{"formula": "Ir3ZnGa2", "sg": "P4/mmm", "xc": "DFT-r2SCAN", "DOS within ~0.2 eV of EF [states/eV per atom]": 0.172, "Drude ħω_p (rms average over x, y and z) [eV]": 5.918, "in-plane Drude plasma frequency [eV]": 6.046, "free-carrier plasma energy in the c direction [eV]": 5.652, "⟨ρλ⟩ (orientational average) [10⁻¹⁶ Ω m²]": 15.07, "resistivity–mean free path product in the basal plane [10⁻¹⁶ Ω m²]": 14.28}
{"formula": "LiLu2NbO6", "sg": "R3", "xc": "DFT (LDA)", "remark": "doubtful: it includes the strain energy of another functional's geometry", "formation energy [eV per atom]": -3.40}
{"formula": "CaZrV2O8", "sg": "I-4m2", "xc": "r2SCAN+D3(BJ)", "formation energy [eV per atom]": -3.08}
{"formula": "Sr2CdO2Br2", "sg": "C2/m", "xc": "r2SCAN+D3(BJ)", "formation energy [eV per atom]": -2.40}
{"formula": "PbSb2O6-type SrSb2O6", "xc": "DFT-r2SCAN", "formation energy [eV per atom]": -2.15}
{"formula": "SnGe4", "sg": "R3m", "case": "+0.8% uniaxial strain along [0001]", "xc": "DFT-PBEsol", "remark": "without LO-TO splitting", "maximum zone-center phonon frequency (no LO-TO splitting) [1/cm]": 271}
{"formula": "Pb4Hg2Se3Te3", "sg": "Cm", "xc": "SOGGA", "formation energy [eV per atom]": -0.26}
{"formula": "ZrPd2O6", "sg": "P-31m", "xc": "DFT-PBEsol", "harmonic average of the effective mass of holes over crystal directions [m_0]": 1.374, "polycrystalline shear modulus in the Voigt-Reuss-Hill approximation [GPa]": 88.16, "Hill-averaged Young's modulus [GPa]": 232.5, "c11 [GPa]": 348.2, "c12 [GPa]": 175.8}
{"formula": "InAlPSb", "sg": "R3m", "case": "+1.2% uniaxial strain along [1-100]", "xc": "PBEsol0", "computed bandgap [eV]": 0.71}
{"formula": "Ru3Ir", "sg": "Pmm2", "xc": "DFT-HSE06", "remark": "doubtful: it includes the strain energy of another functional's geometry", "formation energy [eV per atom]": -0.03}
{"formula": "InGa5ScSb7", "sg": "R3m", "xc": "HSE12s", "V/N [Å³ per atom]": 30.7}
{"formula": "Sc3VO4Cl4", "sg": "Fmm2", "xc": "DFT (LDA)", "remark": "doubtful: it includes the strain energy of another functional's geometry", "formation energy [eV per atom]": -2.96}
{"formula": "BaTa2S6", "sg": "P-31m", "xc": "DFT (LDA)", "V/N [Å³ per atom]": 24.3}
{"formula": "Ga2Al2N3P", "sg": "Cmm2", "case": "+0.5% biaxial strain in the (001) plane", "xc": "DFT-HSE06", "computed lowest direct bandgap [eV]": 0.928}
{"formula": "Sr2Mg2Pd2Sn3Ge", "sg": "C2", "xc": "DFT-r2SCAN", "V/N [Å³ per atom]": 24.0}
{"formula": "Cd5S2Se2Te", "sg": "Imm2", "xc": "DFT-r2SCAN", "V/N [Å³ per atom]": 28.6}